Simulation summary

r2SCAN+rVV10 predicts that the Mo-Ir-Rh-Al compound Mo3IrRhAl3 (space group P3m1) (remark: doubtful: the average over energy may be far from the value at the Fermi level itself, and can even change the other way) has a density of states within about 0.2 eV of the Fermi level of 0.497 states/eV per atom.
PBEsol+SOC gives MnSeTe (space group P3m1) a density of states within about 0.2 eV of the Fermi level of 0.464 states/eV per atom, a largest spin moment on one atom of 3.216 μB and a largest orbital moment on one atom, in size of 0.055 μB.